Calculated properties

With r2SCAN+SOC, we obtain for HfMo2SiC4 (P3m1) an average volume per atom of 13 Å³/atom.